Simulation summary

- AgCuZnF6 [R-3]: r2SCAN largest atomic moment 1.16 μB, magnetisation 0.00 T, lead of parallel spins over the best other order -18 meV per magnetic atom